Computed values

Crystal & Symmetry & Case & measured & Theory & Result \\
\hline
Ti₅Ru₃ & P4/mmm & - & - & r²SCAN & ΔH_f -0.64 eV per atom \\
Zn₂SiTe₄ & Pnma & temperature: 300, grain: 20 & - & Boltzmann equation in r²SCAN & r2SCAN BTE lattice thermal conductivity at 300 K, averaged over x, y and z 1.68 W m-1 K-1; lowest directional κ_L at 300 K (r2SCAN, phonon BTE) 1.41 W m-1 K-1; r2SCAN Boltzmann-transport lattice thermal conductivity anisotropy (highest/lowest direction) at 300 K 1.34; mean fractional phonon linewidth at T = 300 K from r²SCAN Boltzmann transport calculations 1.60 %; relative coherence contribution to the lattice thermal conductivity at 300 K (BTE, r2SCAN) 6.55 %; isotropically averaged lattice contribution to the thermal conductivity for a crystallite size of 20 nm at 300 K (DFT, r2SCAN) 0.672 W m-1 K-1 \\
BeTe & F4̄3m & - & smallest direct gap = 4.1 eV (zinc blende, 300 K, optical reflection), band gap = 2.8 eV (indirect) & HSE06 & computed min. direct gap 4.49 eV; computed band gap with SOC 2.38 eV \\
ordered ZnTe₀.₂₅Se₀.₇₅ & R3m & - & - & r²SCAN's bands fitted to HSE06's (with spin-orbit coupling) & E_g of the adopted band structure in HSE06 with spin-orbit interaction 1.24 eV \\